## parallel bilayer of PtSe2 on HfSe2 midway between AbC AbC and AbC BcA stacking, sites lettered from the bottom, anions in capitals, strained to a common lattice
LDA results
remark: not checked against measurements
interlayer sliding energy measured from the AbC AbC registry: 46.22 meV per unit cell
distance from the top atomic plane of the lower layer to the bottom atomic plane of the upper layer: 2.990 Å
out-of-plane potential difference (top minus bottom, in vacuum): 4.0 mV